Simulation summary

When C14H15NO2S in P-1 is calculated with r2SCAN+rVV10, the electron mass (at 14° from [110]) is 5.1 m_e, the electron mass (at 15° from [1−10]) is 7.9 m_e and the electron mass (at 4° from the normal to the ab plane) is 38 m_e.
We ran r2SCAN on RbIrCdH₆ in No. 149 and found that its calculated least direct gap with spin-orbit coupling is 2.99 eV.
We ran r2SCAN on MgAg9In2 in P4/mmm and found that its interband ε2 (3 eV) is 6.7 and its interband ε2 (5 eV) is 3.4.
When Sr4Ga2Bi5 in P2/m is calculated with r2SCAN+rVV10, the band centre from the Fermi level (filled shells, Bi 6p) is -2.26 eV.
We ran r2SCAN on Ba₂Ni₃CuSi₂ in No. 156 and found that its width of hyperbolic range is 0.45 eV and its mean interband ε2 from 800 to 2500 nm is 15.
We ran HSE06 on Ra2LuNbO6 in Fm-3m and found that its calculated band gap is 4.52 eV.
We ran r2SCAN+U on lithium manganese arsenate (LiMnAsO₄) in No. 62 and found that its formation energy is -1.95 eV per atom.
When HgIn₄Te₂Se in No. 10 is calculated with r2SCAN+rVV10, the elastic constant (C11) is 64.2 GPa, the elastic constant (C12) is 32.7 GPa, the elastic constant (C13) is 39.3 GPa, the elastic constant (C22) is 59.0 GPa, the elastic constant (C23) is 40.7 GPa and the elastic constant (C33) is 63.4 GPa.
We ran r2SCAN+U+rVV10 on AlCrO2Cl2 in Pmm2 and found that its nearest neighbours (Al–O) is 1.92 Å, its nearest neighbours (Cr–O) is 1.94 Å, its nearest neighbours (Al–Cl) is 2.30 Å and its nearest neighbours (Cr–Cl) is 2.32 Å.
We ran r2SCAN on Ag5Au4Al in P-1 and found that its volume is 17.1 Å³ per atom.
We ran r2SCAN on Li₃Tb₂HoSe₆ in No. 12 and found that its electron density of states mass is 1.1 m_e, its effective density of conduction states at 300 K is 3.1e+19 per cm³, its distance to the next conduction band is 0.56 eV, its hole mass is 0.76 m_e, its hole density of states mass is 2.1 m_e and its effective density of valence states at 300 K is 7.7e+19 per cm³.
When ScRu4Ge3 in I4/mmm is calculated with r2SCAN, the mean Bader basin volume (Sc) is 9.1 Å³, the mean Bader basin volume (Ru) is 16.2 Å³ and the mean Bader basin volume (Ge) is 12.8 Å³.